BaSrCu2Si2 [P-3m1] | hybrid DFT (HSE06) | calculated energy band gap: 0.00 eV